Simulation summary

the study of adsorption in HSE06+D4 (starting from r2SCAN+rVV10's structures) gives AgHfInS4 (001) (P2/m, monoclinic) a CO adsorption energy (HSE06+D4) of -0.72 eV.

the study of adsorption in HSE06+D4 (starting from r2SCAN's structures) predicts that F8Ni5O (10-2) (P-1, triclinic) (slab: large) has a CO adsorption energy (HSE06+D4) of -1.03 eV.

the study of adsorption in HSE06+D4 (starting from r2SCAN+rVV10's structures) predicts that Sb3ScSe6 (001) (P21/c, monoclinic) (slab: large) has a CO adsorption energy (HSE06+D4) of -0.64 eV.

the study of adsorption in HSE06+D4 (starting from r2SCAN+rVV10's structures) gives the (001) surface of VO(PO4) (P4/n) a CO adsorption energy (HSE06+D4) of -0.34 eV.

the study of adsorption in HSE06+D4 (starting from r2SCAN+rVV10's structures) predicts that BeP2Sn (110) (P-4m2, tetragonal) has a CO adsorption energy (HSE06+D4) of -0.72 eV.

the study of adsorption in HSE06+D4 (starting from r2SCAN+rVV10's structures) predicts that ottemannite S3Sn2 (001) has a CO adsorption energy (HSE06+D4) of -0.16 eV.

the study of adsorption in HSE06+D4 (starting from r2SCAN+rVV10's structures) gives the (01-12) surface of LiSc2PSe2 (P-3m1) (slab: large) a CO adsorption energy (HSE06+D4) of -0.66 eV.

the study of adsorption in HSE06+D4 (starting from r2SCAN+rVV10's structures) predicts that Cu2KLaS6Sb2 (010) (Pmn21, orthorhombic) has a CO adsorption energy (HSE06+D4) of -0.48 eV.